{"compound": "Y3Lu3WO12", "space_group": "R3, no. 146", "method": "PET-OMAD-S (machine-learned potential)", "bulk modulus [GPa]": 135}
{"compound": "rock-salt caesium bromide", "space_group": "Fm-3m, no. 225", "method": "DFT (PBEsol)", "bulk modulus [GPa]": 13, "experiment": "CsBr (Pm-3m): bulk modulus 15.92 GPa"}
{"compound": "CsCd2BO3BrCl", "space_group": "R3", "method": "MACE-MPA-0 (machine-learned potential)", "bulk modulus [GPa]": 19}
{"compound": "Sr2CaIn3Bi6", "space_group": "C2/m", "method": "PET-MAD-S 1.6 (machine-learned potential)", "bulk modulus [GPa]": 38}